crystal	space group	theory	E_f [eV/atom]
orthorhombic BiSeCl	Pnma	r2SCAN+rVV10	-0.75